Calculated properties

cubic Lu2CaO4 (Fd-3m, cubic)
functional: LDA (VWN)
calculated VBM–CBM gap: 3.55 eV

hexagonal TlBa2PCl2 (P-6m2, hexagonal)
functional: MS2
remark: doubtful
direction-averaged hole mass mh (harmonic mean): 5.731 m_0

hexagonal Na3Sr3Sb2Bi (P-62m, hexagonal)
functional: HSE06 hybrid DFT
cell volume per atom: 32.4 Å³ per atom

orthorhombic PdK2F3Cl (Amm2, orthorhombic)
functional: DD-r2SCANH
calculated VBM–CBM gap: 6.03 eV